Simulation summary

formula & space group & system & theory & remark & result \\
\hline
the gas-phase reaction Zr(NHEt)(NMe2)3 → ZrH(NMe2)3 + HN=CHMe & - & - & PBE0-D3(BJ) & not checked against measurements; the saddle lies below the separated products & ΔH‡ (298 K), one step 163.9 kJ mol⁻¹; S_TS − S_reactants at 298 K and 1 bar, single step -22 J/(mol K) \\
the gas-phase dissociation HfCl2(NH2)2 → HfCl2(NH2) + NH2 & - & - & ωB97M-V//ωB97X-D3(BJ) & not checked against measurements & BDE(0 K) 4.63 eV \\
t-HfO2 (P42/nmc) & - & coherent with the (011) plane of the polar phase at 0% biaxial strain, in its own most stable orientation & DFT-LDA & not checked against measurements & shortest lattice parameter of the pseudocubic cell 4.992 Å; intermediate pseudo-cubic cell parameter 4.993 Å; pseudocubic long-axis length 5.182 Å \\
TiSi2 (titanium disilicide) & Fddd, orthorhombic & Ga_i migration, cell setting with a < b < c & RPBE on r2SCAN geometries & not checked against measurements & migration barrier E_m (∥ [100]) 0.43 eV; migration barrier in all three dimensions 0.55 eV; dissolution energy of Ga at the rate-limiting saddle point (reference: bulk gallium) 3.19 eV; energy of the true interstitial relative to the lowest-energy configuration, in which it occupies a host site 0.25 eV; migration barrier for purely interstitial diffusion, without occupying a host lattice site 0.30 eV \\
gas-phase dissociation CH2C≡CH → C2H + CH2 & - & parent molecule: propargyl radical & PBE0-D3(BJ)//ωB97X-D3(BJ) & not checked against measurements & BDE(0 K) 6.44 eV \\
3C-silicon carbide & F-43m, cubic & Se substitutional on C (Se_C), defects of charge +2 at 1 × 10²⁰ cm⁻³, no scattering by free electrons or holes & HSE06 (partly with r2SCAN force constants) + T-matrix and Boltzmann transport & the same calculation in r2SCAN missed its lab check on dopants that give free carriers; the defect's scattering is probably a little low; may not be converged in the phonon mesh & LTC at 300 K with the defect modelled solely by changes in interatomic force constants 363 W/(m K) \\
splitting of cyclo[CH(O)CHCH2CH2CHCH] into cyclohexa-1,3-diene and atomic oxygen on iridium (111) (all species adsorbed) & - & chd: 1,3-cyclohexadiene & optB88-vdW//rev-vdW-DF2 & the same calculation in rev-vdW-DF2 missed its lab check & forward activation barrier from the adsorbed reactant 0.99 eV \\
a-InGaZnO4 (cooling rate 3 K/ps) & - & O atom (bonded to 1 In and 1 Ga at 1.77 to 2.01 Å), defect-free quenched configuration #7 & r2SCAN meta-GGA & such values missed their lab check; a learned potential made the glass & C_Q(¹⁷O) 4.90 MHz; quadrupolar asymmetry 0.72 \\
Si2N2O & Cmc21 & vacancy of O, charge +1, spin 1/2, about Cs symmetry, nucleus: N with 3 Si at 1.70 to 1.75 Å, 1.7 Å from the atom with the most spin, mean of 2 alike & HSE06 hybrid DFT & this charge is never the stable one & nitrogen-14 hyperfine interaction tensor eigenvalue closest to zero 14.1 MHz; principal component of A(¹⁴N) with the second-largest magnitude 14.3 MHz; largest-magnitude principal component of the nitrogen-14 hyperfine interaction 22.0 MHz; core polarisation term of the ¹⁴N isotropic HFCC -2.22 MHz \\
bare MgO(100) & - & etch step *OH + *OH → *O + H2O(g) (H2O forming from OH and a neighbouring OH; once the site has reacted with 2 HBr), 1.41 nm² cell & RPBE//r2SCAN+rVV10 & not checked against measurements & desorption energy of the gas-phase product 0.71 eV \\
amorphous In-Ga mixed oxide with a molar In-to-Ga ratio of 3:1 & - & O atom (bonded to 3 In and 1 Ga; 3.53 Å from the defect) at an O vacancy (charge 0; the missing O was bonded to 3 In and 1 Ga; nearest metals Ga at 1.6 Å, In at 1.9 Å, In at 2.4 Å, In at 2.5 Å and In at 3.7 Å) & r2SCAN meta-GGA & not checked against measurements; a learned potential made the glass; with the core hole its sign may differ & ΔE_B(O 1s, initial state) with respect to the pristine-film O average 0.72 eV; initial-state chemical shift of the O 1s XPS binding energy from the same atom's defect-free value 0.08 eV \\
gaseous CHF2Cl⁺ & - & doublet, cation of: chlorodifluoromethane & ωB97X-D3(BJ) & - & zero-point energy correction 0.609 eV; lowest harmonic wavenumber ν̃_min 129 cm⁻¹; highest harmonic frequency 3208 cm⁻¹ \\
Al3O3N glass & - & one He atom, site of lowest insertion energy in one supercell, nearest atom of the unperturbed glass 2.26 Å from its center, tightest contact He–O 2.33 Å, thermal motion neglected & r2SCAN+rVV10 & a learned potential made the glass & harmonic vibrational frequency of the guest's highest mode with the glass atoms frozen 510 cm⁻¹; 2nd highest guest harmonic frequency in the frozen-host approximation 310 cm⁻¹; 3rd highest harmonic frequency from the guest-only partial Hessian 240 cm⁻¹ \\
Ta on Mo's site beside an adatom of H in free-standing monolayer 2H-MoS2 & - & - & r2SCAN+rVV10 + SOC & the same atoms are lower as another defect; such values missed their lab check & (0/−1) acceptor level above the valence band 1.93 eV; (0/−1) acceptor level below the conduction band -0.20 eV; ε(0/-1) vs. vacuum -4.20 eV \\
gas-phase dissociative ionization e⁻ + Ge(OH)(dmap) → Ge(dmap) + OH⁺ + 2 e⁻ & - & dmap: 1-dimethylamino-2-propoxo & PBE0-D3(BJ)//ωB97X-D3(BJ) & not checked against measurements & 0 K thermochemical threshold energy 17.18 eV \\
vapor-phase oxidative addition (OA) step Pt(CH3)2(CO)2 + NH3 → PtH(CH3)2(NH2)(CO)2 & - & - & r2SCAN-D4//ωB97X-D3(BJ) & the same calculation in ωB97M-V missed its lab check on activation energies & enthalpic barrier at 298 K from infinitely separated reactants along the singlet reaction path 249.2 kJ mol⁻¹ \\
solid Ta(C8H5F3NO)(OiPr)4 (C8H5F3NO has SMILES [O-]C(=Cc1ccccn1)C(F)(F)F) & - & hypothetical molecular crystal, P21/c, primitive cell containing 4 f.u., structure prototype: the Nb analog & r2SCAN-D4//rev-vdW-DF2 & the same calculation in rev-vdW-DF2 missed its lab check on differences between like compounds & static energy of sublimation ΔE_sub, phonons and molecular vibrations excluded 126.4 kJ mol⁻¹; Δ_subH at 298 K (approximated by static Δ_subE − 2RT) 121.4 kJ mol⁻¹; D4 dispersion contribution to the static sublimation energy 79.9 kJ mol⁻¹ \\
SrTiO3 (perovskite, 8 f.u.) with 1 La-for-Sr and 1 Li-for-Sr substitutions & - & lowest arrangement found, stress-free, space group Amm2 & DFT-LDA & not checked against measurements & theoretical band gap E_g 2.17 eV \\
polar orthorhombic HfO2 (space group 29) with a cation-site Ti fraction of 3.12% & - & zero pressure, one Hf31TiO64 SQS & r2SCAN meta-GGA & not checked against measurements & lattice parameter a 5.244 Å; unit-cell edge b 5.020 Å; c 5.053 Å \\
TiO2:Ga,Cl (rutile, 2 Ga_Ti + 2 Cl_O in 8 f.u.) & - & lowest-energy configuration found, relaxed to zero stress, space group Cm, parent rutile axes with a ≤ b & DFT-LDA & not checked against measurements & lattice parameter a 4.812 Å; cell parameter along the b axis 4.812 Å; lattice constant c 2.949 Å; volume per formula unit 33.80 Å3; largest departure of a unit-cell angle from 90° 8.1 deg \\
am-SiO2 with a surface OH concentration of 4.1 per nm² & - & Si atom (in SiH; bonded to H, and to 3 O of the surface) of the adsorbed product of the step O-H* + (O)2SiHCl* → (O)3SiH* + HCl (earlier: SiHCl3 binds at O-H and loses Cl as HCl, then the grafted group loses Cl as HCl to another O-H), coverage = 0.69/nm2 & PBEsol ΔSCF on r2SCAN+rVV10 geometries & not checked against measurements; one small patch, and a learned potential made the glass; the surface is metastable, as it has a lower form; the product may have lower forms & ΔBE(Si 2p3/2) vs. Si bonded to H and 3 Cl in SiHCl3(g) -0.86 eV \\
wurtzite-structure ZnO with 8.33% of its cation sites occupied by Be & - & zero external stress, random alloy modelled by one Zn44Be4O48 SQS, no domain walls & GGA-PBEsol & not checked against measurements & stiffness tensor element c11 212 GPa; stiffness tensor element c12 124 GPa; stiffness tensor element c13 110 GPa; stiffness tensor element c33 227 GPa; stiffness tensor element c44 40 GPa \\
polar orthorhombic (Pca21) HfO2 with Y on 6.25% of the cation sites and compensating vacancies on 1.56% of the O sites & - & (111) film at -2% biaxial strain, one quasi-random Hf30Y2O63 cell & r2SCAN+rVV10 & not checked against measurements & mean static k value at fixed strain 20.1; ε_zz^S (static, z along the film normal) 21.1; orientationally averaged ε_∞ 4.68; long-axis (a) static dielectric constant, strain-clamped 17.8; ε_22^S (static) 21.1; static k value along the polar c axis at fixed strain 21.4 \\
Si(100)-(2×1):H with one H per dimer atom & - & reaction [C4H9O3P]H* + Hf(NMe2)4 → [C4H9O3P]Hf(NMe2)3* + HNMe2 (Hf(NMe2)4 = tetrakis(dimethylamido)hafnium) at a full inhibitor layer of butylphosphonic acid (bound by BuPO3H2 + H* → PC4H10O3* + H2; 5.1 per nm²), less one molecule per cell,, 1.18 nm² periodic slab model & rev-vdW-DF2//r2SCAN+rVV10 & not checked against measurements & transition-state energy relative to the separated reactants 0.91 eV; E_a from the adsorbed state 1.52 eV; reaction energy to the adsorbed products, relative to the separated reactants 0.29 eV; ΔE_rxn (separated reactants → separated products) -0.31 eV \\